Sc4Li3AgSe8 [I-4] was studied in DFT-HSE06, where its crystallographic density D_x equals 4.603 g cm⁻³, its ⟨d_NN⟩ equals 2.588 Å, its unit-cell edge length a equals 9.271 Å, its lattice constant c equals 7.893 Å, its Ag–neighbour distance averaged over the 4 closest atoms equals 2.663 Å and its Li–neighbour distance averaged over the 4 closest atoms equals 2.548 Å.

Within DFT-HSE06, Sr2Ca2SO3 [Imm2, orthorhombic] is found to have a crystallographic density D_x of 3.798 g cm⁻³, a ⟨d_NN⟩ of 2.426 Å, a unit-cell edge length a of 5.241 Å, a b-axis lattice constant of 5.412 Å, a lattice constant c of 10.34 Å and an O–neighbour distance averaged over the 6 closest atoms of 2.618 Å.

InGaAl2BSb5 [Cm, monoclinic] was studied in DFT-r2SCAN, where its crystallographic density D_x equals 5.107 g cm⁻³, its ⟨d_NN⟩ equals 2.539 Å, its unit-cell edge length a equals 22.39 Å, its b-axis lattice constant equals 4.266 Å, its lattice constant c equals 6.065 Å and its β (conventional cell) equals 105.5 °.

Within DFT-r2SCAN, Nb2Ru4LiIn [P4/mmm, tetragonal] is found to have a crystallographic density D_x of 9.774 g cm⁻³, a ⟨d_NN⟩ of 2.682 Å, a Li–neighbour distance averaged over the 8 closest atoms of 2.665 Å and an In–neighbour distance averaged over the 8 closest atoms of 2.732 Å.